Computed values

Task: estimate the r²SCAN result for As substituting for Si at the Σ3 (112)[1-10] symmetric tilt grain boundary in diamond-cubic Si (most stable site, charge +1, one solute atom per 1.45 nm²) (remark: no finite-size charge correction).
Answer: shortest As–Si interatomic distance involving the solute 2.36 Å, Bader charge of solute As -1.32 e and site volume of the As solute from Voronoi tessellation 19.9 Å3